Simulation summary

Within GGA-PBEsol, the band of the O-H stretch of hydrogen-bonded OH bonded to Si (the lower in wavenumber of 2 such; one mode per cell) at the reacting site after the step O-H* + Hf(OiPr)4 → O-Hf(OiPr)3* + iPrOH on hydroxylated α-cristobalite SiO2(101) (single silanols, 4.9 OH/nm²) (A_cell = 1.6 nm²) (remark: such values missed their lab check in r2SCAN+rVV10; another conformer than in r2SCAN+rVV10; the product may have lower forms) is found to have a harmonic frequency of 2933 cm⁻¹.